Task: estimate the rev-vdW-DF2 result for SO₂ on the bare CoSi₂(111) surface, terminated by a complete Si-Co-Si trilayer (molecular adsorption, coverage 0.91 nm⁻²).
Answer: shortest S_ads–Co_surf bond distance 2.18 Å